ScGa2AlN4 (I-4) | r2SCAN-L | volume: 11.9 A^3/atom
Pb2Cd2SnS5 (I4mm), -0.5% biaxial strain in the (110) plane | DFT-HSE06 | calculated energy gap: 0.61 eV
Mn-Fe-Co-Zn compound Mn8FeCoZn2 (#139) | DFT-PBEsol (remark: not the ground state; doubtful) | volume: 11.0 A^3/atom
Cu2CdSiS4 (#40) | DFT-HSE06 (remark: doubtful: it includes the strain energy of another functional's geometry) | E − E(I-42m ordering): 179.1 meV atom⁻¹
PtSn4-type IrSn4, biaxially strained by -1.2% in the (010) plane | DFT-r2SCAN | a-axis length: 6.274 angstrom | b lattice parameter: 11.72 angstrom | cell parameter along the c axis: 6.228 angstrom | ρ_calc: 9.674 g/cm³ | average nearest-neighbor distance ⟨d_NN⟩: 2.751 angstrom | minimum first-shell distance around Ir: 2.751 angstrom
Bi5As4S (#71) | DFT-r2SCAN | calculated energy gap: 0.00 eV
wolframite indium tantalate, under +2.25% shear between [100] and [010] | DFT-PBEsol | calculated E_g^dir: 3.781 eV
Mg2Y6N (magnesium yttrium nitride) (#225) | DFT-HSE06 | calculated energy gap: 0.00 eV